Calculated properties

With r2SCAN, we obtain for CaY2CBr4 (space group P-3m1) a density of 4.18 g/cm³, an energy above competing phases of 46 meV/atom and a cohesive energy of 4.70 eV/atom. Calculations on KAgCa2Cl6 (space group R3) with r2SCAN+rVV10 yield a density of 2.69 g/cm³, an energy above competing phases of 45 meV/atom and a cohesive energy of 3.89 eV/atom. Calculations on CsCd5Tl4 (space group P-3m1) with r2SCAN yield a density of 7.95 g/cm³, an energy above competing phases of 56 meV/atom, a cohesive energy of 1.47 eV/atom and a states at Fermi level of 0.52 per eV per atom. Calculations on K3AgO2 (space group Ibam) with r2SCAN yield a density of 3.50 g/cm³ and a cohesive energy of 2.90 eV/atom. In the lab, K3AgO2 (P212121) shows a density of 3.45 g/cm³ (single crystal). Calculations on CaInN (space group P4/nmm) with r2SCAN+rVV10 yield a density of 5.19 g/cm³, an energy above competing phases of 5 meV/atom, a cohesive energy of 3.95 eV/atom and a states at Fermi level of 0.12 per eV per atom. With r2SCAN+rVV10, we obtain for AgGaSiTe4 (space group I-4) a density of 5.61 g/cm³, an energy above competing phases of 42 meV/atom and a cohesive energy of 3.18 eV/atom. With r2SCAN+rVV10, we obtain for Sr(BF4)2 (space group Fm-3m) a density of 2.41 g/cm³ and a cohesive energy of 5.45 eV/atom. Calculations on Cs2NbSCl5 (space group I4mm) with r2SCAN+rVV10 yield a density of 3.53 g/cm³, an energy above competing phases of -17 meV/atom and a cohesive energy of 3.93 eV/atom.